## SnVS3Se (No. 156)
GGA-PBEsol results
magnetization M: 0.18 μB per atom

## hafnium vanadium phosphide HfVP (No. 62)
GGA-PBE results
magnetization M: 0.00 μB per atom

## lithium nickel tin oxide Li2Ni2SnO6 (No. 64)
r²SCAN results
magnetization M: 0.18 μB per atom

## Fe4Co3Ni intermetallic (No. 65), -1% equibiaxial strain in (001)
WC results
magnetization M: 2.06 μB per atom

## lithium iron osmium oxide Li4FeOsO6 (No. 5)
r²SCAN results
magnetization M: 0.17 μB per atom

## CoRu intermetallic (No. 166)
SCAN results
remark: not the ground state; doubtful
magnetization M: 1.05 μB per atom

## Fe7Co intermetallic (No. 229)
AM05 results
magnetization M: 2.31 μB per atom

## magnesium manganese oxide Mg3Mn4O7 (No. 71), -3.6% biaxial (100) strain at constant perpendicular cell length
GGA-PBEsol results
magnetization M: 1.23 μB per atom

## cobalt iridium nickel arsenide Co2IrNiAs2 (No. 189), -1% equibiaxial strain in (0001)
GGA-PBE results
magnetization M: 0.16 μB per atom

## B2 MnZn (Pm-3m), +0.8% biaxial strain in the (001) plane
GGA-PBE results
magnetization M: 0.00 μB per atom

## Mn2Sc2N3Cl3 (No. 187)
r²SCAN results
magnetization M: 0.71 μB per atom

## Si2CrMo2N5 (No. 160)
GGA-PBEsol results
remark: not the ground state; doubtful
magnetization M: 0.21 μB per atom

## hcp nickel, -1.6% uniaxial strain parallel to [1-100]
LDA results
magnetization M: 0.64 μB per atom
measured: unstrained Ni (Fm-3m): saturation moment per atom = 0.606 μB (extrapolated to 0 K)

## Eu4OCl6 (P63mc)
PBE+U results
magnetization M: 2.54 μB per atom

## MnSr2B2O6 (No. 14)
r²SCAN results
magnetization M: 0.00 μB per atom

## CeLaTe6, sheet, -1% biaxial strain in its plane
r²SCAN results
remark: doubtful
magnetization M: 0.10 μB per atom